First-principles data

r2SCAN predicts that InN [F-43m, #216] has a mean force-constant self-term for In of 230 N/m and a mean force-constant self-term for N of 222 N/m.